formula; system; method; remark; result
the product complex of the gas-phase protolysis ScCp3 + HCl → ScCp2Cl + CpH; singlet; PBE0-D3(BJ)//ωB97X-D3(BJ); not checked against measurements; enthalpy relative to the separated reactants at 298 K -137.7 kJ/mol
SiH3SiH2 adsorbed on the Mo (110) facet; -; r2SCAN+rVV10//rev-vdW-DF2; the same calculation in rev-vdW-DF2 missed its lab check; energy of formation from SiH4(g) and H2(g) -2.47 eV
gaseous BMe3(AsH3)⁻; doublet, in loosely held pieces, anion of: (arsine)trimethylboron; ωB97X-D3(BJ); -; "d_min(B–C) 1.636 Å; B–As interatomic distance 3.360 Å"
InAs (space group F-43m) doped with 5.6×10²⁰ cm⁻³ C occupying 3.12% of the As sublattice; neutral dopants in a periodic supercell, lattice constants fixed at the undoped r2SCAN+rVV10 values, without SOC; DFT (r2SCAN); not checked against measurements; dopant scattering strength for holes 0.24 eV from the band edge at scattering vector 0.52 Å⁻¹, as rms matrix element times cell volume 44 eV Å³